When Cu<sub>4</sub>Y<sub>3</sub>Si<sub>4</sub> [Immm, orthorhombic] (relaxed using the r2SCAN functional, a the shortest axis and c the longest) is calculated with r2SCAN + Boltzmann transport with a constant relaxation time (remark: this method missed its lab check on Hall coefficients for a constant mean free path; so anisotropic that a polycrystal's value can lie far from the mean), the ordinary low-field Hall coefficient R<sub>H</sub> for B ∥ a at 295 K (negative for electrons) is 3.92 ×10⁻¹⁰ m³/C, the weak-field ordinary Hall coefficient at 295 K with the magnetic field along the b axis is 0.683 ×10⁻¹⁰ m³/C, the ordinary Hall coefficient R<sub>0</sub> in the low-field limit (T = 295 K, H ∥ c, negative for electrons) is 9.58 ×10⁻¹⁰ m³/C and the directional mean of the ordinary Hall coefficient for ω<sub>cτ</sub> ≪ 1 at 295 K (R<sub>H</sub> < 0 for electrons) is 4.73 ×10⁻¹⁰ m³/C.
When the reaction of H<sub>3</sub>O⁺(aq) with the SiO<sub>2</sub> model cluster Si(OH)<sub>3</sub>-OSiH<sub>3</sub> that hydrolyzes the Si–O bond (1 further explicit water, etchant at 1 mol/L, associative path) is calculated with ωB97M-V/C-PCM//B3LYP-D4 (remark: this method missed its lab check; with so few waters the separated reactants lie too high, so the etchant seems too reactive), the Gibbs energy change ΔG for forming the prereaction complex from the separated reactants at 25 °C is 17.6 kJ/mol, the Gibbs energy of the addition intermediate at 25 °C measured from the isolated reactants is 66.6 kJ/mol and the G(product complex) − G(separated reactants) at 25 °C is 44.9 kJ/mol.